First-principles data

cubic In₂O₃, technetium substitutional on indium, on the In site with 6 O neighbours at a mean 2.18 Å, net spin 2 μB at charge +2 and 3 μB at charge +1, in a metastable form at charge +2 by r2SCAN meta-GGA (remark: such barriers missed their lab check, and real ones can be far lower) → classical activation energy for electron capture at charge +2, from the CC diagram 0.06 eV, Marcus-theory energy barrier to electron capture, initial charge +2 0.09 eV
beta-Si3N4 [P63/m], P on Si's site next to P on Si's site, net spin 1 μB at charge -1 and 0 μB at charge -2 by HSE06 hybrid DFT (remark: it has rearranged away from the named sites; one charge is never the lowest (negative U); such barriers missed their lab check, and real ones can be far lower) → classical activation energy for electron capture at charge -1, from the CC diagram 0.01 eV, Marcus-theory energy barrier to electron capture, initial charge -1 0.01 eV, nonradiative hole capture barrier in the Marcus approximation, charge state -2 before capture 1.67 eV
rutile TiO₂ [P4₂/mnm, tetragonal], palladium substitutional on titanium, net spin 2 μB at charge +2 and 1 μB at charge +1 by HSE06 hybrid DFT (remark: the same atoms are lower as another defect; depends on the cell's size; the host also self-traps holes; from an extrapolated curve; such barriers missed their lab check, and real ones can be far lower) → classical activation energy for hole capture at charge +1, from the CC diagram 0.11 eV, nonradiative hole capture barrier in the Marcus approximation, charge state +1 before capture 0.11 eV
α-quartz SiO₂ [P3₂21, trigonal], pair made of a vacant oxygen site and an aluminum substitutional on silicon, net spin 1 μB at charge 0 and 0 μB at charge -1 by DD-r²SCAN (remark: one charge is never the lowest (negative U); such barriers missed their lab check, and real ones can be far lower) → classical activation energy for electron capture at charge 0, from the CC diagram 0.96 eV, Marcus-theory energy barrier to electron capture, initial charge 0 1.04 eV, nonradiative hole capture barrier in the Marcus approximation, charge state -1 before capture 1.28 eV
zincblende GaAs, molybdenum substitutional on gallium, net spin 1 μB at charge 0 and 0 μB at charge -1 by HSE06 hybrid DFT (remark: the spin is unsure; such barriers missed their lab check, and real ones can be far lower) → classical activation energy for electron capture at charge 0, from the CC diagram 0.01 eV, Marcus-theory energy barrier to electron capture, initial charge 0 0.01 eV
monoclinic HfO₂, pair made of a vacant oxygen site and a scandium substitutional on hafnium, on the O site with 3 Hf neighbours at a mean 2.08 Å, net spin 0 μB at charge +1 and 1 μB at charge 0, in a metastable form at charge 0 by r2SCAN meta-GGA (remark: the host also self-traps holes; such barriers missed their lab check, and real ones can be far lower) → classical activation energy for hole capture at charge 0, from the CC diagram 1.03 eV, nonradiative hole capture barrier in the Marcus approximation, charge state 0 before capture 0.92 eV
rutile GeO₂, vacant germanium site, net spin 1 μB at charge -3 and 0 μB at charge -4 by DD-r²SCAN (remark: the carrier changes its orbital on the way; such barriers missed their lab check, and real ones can be far lower) → classical activation energy for electron capture at charge -3, from the CC diagram 0.06 eV, Marcus-theory energy barrier to electron capture, initial charge -3 0.10 eV, nonradiative hole capture barrier in the Marcus approximation, charge state -4 before capture 0.27 eV
3C-SiC, magnesium substitutional on silicon, net spin 1 μB at charge -1 and 0 μB at charge -2 by HSE06 hybrid DFT (remark: such barriers missed their lab check, and real ones can be far lower) → classical activation energy for electron capture at charge -1, from the CC diagram 0.15 eV, Marcus-theory energy barrier to electron capture, initial charge -1 0.20 eV, nonradiative hole capture barrier in the Marcus approximation, charge state -2 before capture 0.46 eV